## thermal ALD of RuAl on Al-terminated RuAl(100) from Ru(tmm)(CO)3, then AlCl3, then H2, doses: 10 Pa for 2 s then 100 Pa for 10 s then 100 Pa for 10 s, with 5 s purges, tmm: trimethylenemethane
a mean-field microkinetic model on RPBE//rev-vdW-DF2 (worse than guessing on published processes) results
remark: this model missed its lab check; growth from the precursor alone may be false; the model has no sink for the precursor's carbon, so any that stays limits growth; some by-products' volatility is assumed; no growth of RuAl, with solid C favoured; that may be false, as this functional puts deposition too far uphill
net GPC (Al, 200 °C): 0.00 atoms/nm²
net GPC (Ru, 200 °C): 0.00 atoms/nm²
net GPC (Al, 300 °C): 0.00 atoms/nm²
net GPC (Ru, 300 °C): 0.00 atoms/nm²

## thermal ALD of NiAl on Al/Ni-terminated NiAl(110) from Ni(iPr-dad)2, then AlH(CH3)2, doses: 10 Pa for 2 s then 100 Pa for 10 s, with 5 s purges, iPr-dad: 1,4-diisopropyl-1,4-diazabutadiene
a mean-field microkinetic model on rev-vdW-DF2 (worse than guessing on published processes) results
remark: this model missed its lab check; the model has no sink for the precursor's carbon, so any that stays limits growth; saturation is unsure, as dense layers rebuild the surface; no growth of NiAl, with solid C favoured; that may be false, as this functional puts deposition too far uphill
net GPC (Al, 100 °C): 0.00 atoms/nm²
net GPC (Ni, 100 °C): 0.00 atoms/nm²

## thermal ALD of Al3Ti on Al-terminated Al3Ti(110) from Ti(N(CH3)2)4, then Al(C2H5)3, doses: 10 Pa for 2 s then 100 Pa for 10 s, with 5 s purges
a mean-field microkinetic model on optB88-vdW//rev-vdW-DF2 (worse than guessing on published processes) results
remark: this model missed its lab check; the model has no sink for the precursor's carbon, so any that stays limits growth; saturation is unsure, as dense layers rebuild the surface; no growth of Al3Ti, with solid C favoured; that may be false, as this functional puts deposition too far uphill; the co-reactant alone keeps depositing its own metal; not yet steady
net GPC (Al, 400 °C): 0.15 atoms/nm²
net GPC (Ti, 400 °C): 0.00 atoms/nm²

## CoAl-on-CoAl(110) atomic layer deposition (thermal, Al/Co-terminated substrate, Co(C5H7O2)3 → AlCl₃ → H₂), doses: 10 Pa for 2 s then 100 Pa for 10 s then 100 Pa for 10 s, with 5 s purges, acac: acetylacetonate
a mean-field microkinetic model on r²SCAN+rVV10//rev-vdW-DF2 (worse than guessing on published processes) results
remark: this model missed its lab check; the model has no sink for the precursor's carbon, so any that stays limits growth; the slab's lower magnetic state isn't used; no growth of CoAl, with solid Al2O3 favoured; that may be false, as this functional puts deposition too far uphill; not yet steady
net GPC (Al, 400 °C): 0.00 atoms/nm²
net GPC (Co, 400 °C): 0.0094 atoms/nm²

## thermal ALD of Al₃Ta on its own Al-terminated (110) face with the tantalum precursor Ta(N(CH₃)₂)5 followed by the co-reactants Al(CH₃)₃ and then H₂, doses: 10 Pa for 2 s then 100 Pa for 10 s then 100 Pa for 10 s, with 5 s purges
a mean-field microkinetic model on RPBE//rev-vdW-DF2 (worse than guessing on published processes) results
remark: this model missed its lab check; the model has no sink for the precursor's carbon, so any that stays limits growth; saturation is unsure, as dense layers rebuild the surface; the cycles deposit an excess of the co-reactant's metal; the co-reactant alone keeps depositing its own metal
net GPC (Al, 400 °C): 9.8 atoms/nm²
net GPC (Ta, 400 °C): 0.00 atoms/nm²

## thermal ALD of TiAl on Al-terminated γ-TiAl(110) from Ti(CH3)Cl3, then AlH(CH3)2, doses: 10 Pa for 2 s then 100 Pa for 10 s, with 5 s purges
a mean-field microkinetic model on RPBE//rev-vdW-DF2 (worse than guessing on published processes) results
remark: this model missed its lab check; growth from the precursor alone may be false; the model has no sink for the precursor's carbon, so any that stays limits growth; some by-products' volatility is assumed; saturation is unsure, as dense layers rebuild the surface; self-limited growth, off the film's composition, with solid TiC favoured
net GPC (Al, 100 °C): 0.55 atoms/nm²
net GPC (Ti, 100 °C): 2.4 atoms/nm²

## thermal ALD of RhAl on Al/Rh-terminated RhAl(110) from RhCp(CO)2, then Al(C2H5)3, doses: 10 Pa for 2 s then 100 Pa for 10 s, with 5 s purges
a mean-field microkinetic model on r²SCAN+rVV10//rev-vdW-DF2 (worse than guessing on published processes) results
remark: this model missed its lab check; the model has no sink for the precursor's carbon, so any that stays limits growth; no growth of RhAl, with solid C favoured; that may be false, as this functional puts deposition too far uphill; the co-reactant alone keeps depositing its own metal
net GPC (Al, 300 °C): 0.00 atoms/nm²
net GPC (Rh, 300 °C): 0.00 atoms/nm²
net GPC (Al, 400 °C): 0.00 atoms/nm²
net GPC (Rh, 400 °C): 0.00 atoms/nm²

## thermal ALD of IrAl on Al/Ir-terminated IrAl(110) from Ir(EtCp)(cod), then Al(CH3CH(CH2)CH3)3, doses: 10 Pa for 2 s then 100 Pa for 10 s, with 5 s purges, cod: 1,5-cyclooctadiene
a mean-field microkinetic model on optB88-vdW//rev-vdW-DF2 (worse than guessing on published processes) results
remark: this model missed its lab check; the model has no sink for the precursor's carbon, so any that stays limits growth; no growth of IrAl, with solid C favoured; that may be false, as this functional puts deposition too far uphill; not yet steady
net GPC (Al, 200 °C): 0.00 atoms/nm²
net GPC (Ir, 200 °C): 0.00 atoms/nm²
net GPC (Al, 300 °C): 0.0056 atoms/nm²
net GPC (Ir, 300 °C): 0.00 atoms/nm²

## thermal ALD of Al3Sc on Al/Sc-terminated Al3Sc(111) from ScCp2Cl, then Al(CH3)3, doses: 10 Pa for 2 s then 100 Pa for 10 s, with 5 s purges
a mean-field microkinetic model on rev-vdW-DF2 (worse than guessing on published processes) results
remark: this model missed its lab check; the model has no sink for the precursor's carbon, so any that stays limits growth; no growth of Al3Sc, with solid C favoured; that may be false, as this functional puts deposition too far uphill; not yet steady
net GPC (Al, 300 °C): 0.00 atoms/nm²
net GPC (Sc, 300 °C): 0.00 atoms/nm²

## thermal ALD of CuAl2 on Al-terminated θ-CuAl2(001) from Cu(P(CH3)3)(acac), then Al(CH3)3, then H2, doses: 10 Pa for 2 s then 100 Pa for 10 s then 100 Pa for 10 s, with 5 s purges, acac: acetylacetonate
a mean-field microkinetic model on RPBE//rev-vdW-DF2 (worse than guessing on published processes) results
remark: this model missed its lab check; the precursor already loosens a ligand as it lands; the model has no sink for the precursor's carbon, so any that stays limits growth; saturation is unsure, as dense layers rebuild the surface; no growth of CuAl2, with solid Al2O3 favoured; that may be false, as this functional puts deposition too far uphill; not yet steady
net GPC (Al, 200 °C): -0.036 atoms/nm²
net GPC (Cu, 200 °C): 0.00 atoms/nm²